With hybrid DFT (HSE06), we obtain for monoclinic Ga2AlRhO6 (space group P2_1/m, No. 11) (carriers: electrons) (remark: or more) a largest principal electron effective mass (HSE06) of 50 mₑ.

Calculations on triclinic Sc2Ga5RhO12 (space group P-1, No. 2) (carriers: electrons) with hybrid DFT (HSE06) (remark: or more) yield a largest principal electron effective mass (HSE06) of 50 mₑ.

Calculations on trigonal HgW2Se2S2 (space group P-3m1, No. 164) (carriers: both) with hybrid DFT (HSE06) (remark: or more) yield a largest principal electron effective mass (HSE06) of 50 mₑ.

Calculations on tetragonal Ba4Zr3TiO12 (space group P4/mmm, No. 123) with hybrid DFT (HSE06) (remark: or more) yield a largest principal electron effective mass (HSE06) of 50 mₑ.